Calculations on Fe₄Pt₅Rh₄ (I4/m) with DFT (r2SCAN) yield a D(E_F) with spin-orbit interaction of 0.77 per eV per atom and a cohesive energy with SOC of 5.22 eV per atom.

Calculations on NpPuS₄Tl₂ (P2/m) with hybrid DFT (HSE06) yield a calculated smallest direct gap of 1.82 eV.

Calculations on Au₅BiZn (P4/mmm) with DFT (r2SCAN) yield a V_zz(Zn) of -0.31 ×10²¹ V/m², an asymmetry parameter η of the Zn EFG tensor of 0.00, an absolute value of the nuclear quadrupole coupling constant of zinc of 0.900 MHz, a frequency of the uppermost Zn NQR line of 0.270 MHz, a V_zz(Bi) of 12.9 ×10²¹ V/m² and an asymmetry parameter η of the Bi EFG tensor of 0.00.

With DFT (r2SCAN), we obtain for MoTa₃ (Pmma) an elastic constant C11 of 317 GPa, an elastic constant C12 of 165 GPa, an elastic constant C13 of 170 GPa, an elastic constant C22 of 337 GPa, an elastic constant C23 of 161 GPa and an elastic constant C33 of 326 GPa.

Calculations on C₈H₄Cu₂IN₅ (C2/c) with r2SCAN+rVV10 yield a VB1–VB2 splitting of 0.00 eV.

With DFT (r2SCAN), we obtain for Al₂Ir₃Nb (P4/mmm) (remark: metallic, and in good metals electrons carry most of the heat) a K/G of 1.80, a longitudinal wave velocity of 5.70 km/s, a transverse speed of sound of 3.22 km/s, a mean sound velocity v_m of 3.58 km/s, a Debye characteristic temperature of 440 K and a κ_min of 1.2 W m⁻¹ K⁻¹.

Calculations on Al₂Co₂HfIr₂Mn (P4̄m2) with DFT (r2SCAN) yield an elastic constant C11 of 347 GPa, an elastic constant C12 of 91.5 GPa, an elastic constant C13 of 159 GPa, an elastic constant C33 of 292 GPa, an elastic constant C44 of 132 GPa and an elastic constant C66 of 69.0 GPa.

With DFT (r2SCAN), we obtain for InPt₆Zn₅ (Immm) a n(In 5p) per atom summed over filled states of 2.6 and a barycentre of the filled part of the In 5p band referenced to the Fermi energy of -4.70 eV.

Calculations on Na4PtIn3O8 (C2/m) with DFT (r2SCAN) yield a magnetic moment of 0.0 μ_B/atom.

Calculations on I₄K₃Ra (P6₃/mmc) with r2SCAN+rVV10 yield a volume per atom of 44 A^3/atom.

Calculations on CeCsF₆Rb (P3̄1c) with DFT (r2SCAN) yield a distance between the nearest cerium and fluorine atoms of 2.17 Å, a distance between the nearest rubidium and fluorine atoms of 2.82 Å and a distance between the nearest cesium and fluorine atoms of 3.02 Å.

Calculations on Li2CoAlO4 (C2/m) with r2SCAN+U yield an effective electron mass at 2° to the ab-plane normal of 1.1 m_e, a m_e*[010] of 1.9 m_e and an electron effective mass at 2° from the a axis of 16 m_e.

Calculations on Ba₆FIn₂N (Fm3̄m) with r2SCAN+rVV10 yield a volume per atom of 34 A^3/atom.

Calculations on O₇Sc₅ (C2/m) with DFT (r2SCAN) yield an interband ε_2 at 0.5 eV of 5.9, an interband ε_2 at 0.75 eV of 3.8, an interband ε_2 at 1 eV of 5.3, an interband ε_2 at 1.25 eV of 3.8, an interband ε_2 at 1.5 eV of 2.4 and an interband ε_2 at 2 eV of 0.79.

With DFT (r2SCAN), we obtain for C₂FeMnSr (I4̄m2) a magnetic moment of 0.2 μ_B/atom.

With DFT (r2SCAN), we obtain for TaW₃ (R3̄m) a mean imaginary dielectric constant ε₂ due to interband transitions at wavelengths of 800 to 2500 nm of 34.